DFT results

compound  space group  system  method  result
NaPb2O6I  P21/c  N substituting for O (site 3 of 3), 1 in 24  DFT (PBEsol)  substitution energy 4.68 eV
Fr2LaAgBr6  No. 225  neutral Br-site vacancy (VBr), 40 atoms per supercell  HSE06 hybrid DFT  calculated widest gap near the Fermi level 1.726 eV; calculated gap between filled and empty levels 1.298 eV; net spin moment of the cell 1 μB; largest spin moment on one atom 0.340 μB